DFT results

Q: What does SevenNet-0 (machine-learned potential) give for Au6InGe in I4/mmm?
A: The mean atomic volume is 19 Å³/atom.

Task: estimate the SevenNet-l3i5 (machine-learned potential) result for LiBSe2 in I-42d.
Answer: mean atomic volume 18 Å³/atom

Task: estimate the MACE-MPA-0 (machine-learned potential) result for Cr6PdGa in Pm-3.
Answer: mean atomic volume 12 Å³/atom

Q: What does r²SCAN give for InAlAs2 in P3m1 (-2% biaxial strain in the (11-20) plane)?
A: The mean atomic volume is 25 Å³/atom.